DFT results

crystal & functional & nearest-neighbor Rh distance at the lowest-energy site [Å] & height above the topmost atom of the clean surface at the most stable adsorption site [Å] & Bader charge in the most favourable adsorption site [e] & Hirshfeld spin moment (absolute value) of the adsorbed atom at its global-minimum adsorption site [μ_B] \\
\hline
Sb adatom on Rh(110) & GGA-PBEsol & 2.65 & 1.39 & 0.36 & 0.00 \\